Simulation summary

When Si-site Ti in 3C-SiC (neutral, 1e20 defects/cm³) is calculated with PBEsol (partly with r2SCAN force constants) + T-matrix and Boltzmann transport (remark: the same calculation in r2SCAN missed its lab check; from a small supercell, whose images affect the defect strongly), the mean phonon-defect scattering rate at 2 THz (force-constant perturbation only) is 0.16 ns⁻¹, the mean phonon-defect scattering rate at 3 THz (force-constant perturbation only) is 0.82 ns⁻¹, the mean phonon-defect scattering rate at 4 THz (force-constant perturbation only) is 2.8 ns⁻¹, the mean phonon-defect scattering rate at 6 THz (force-constant perturbation only) is 21 ns⁻¹, the mean phonon-defect scattering rate at 8 THz (force-constant perturbation only) is 78 ns⁻¹ and the mean phonon-defect scattering rate at 12 THz (force-constant perturbation only) is 26 ns⁻¹.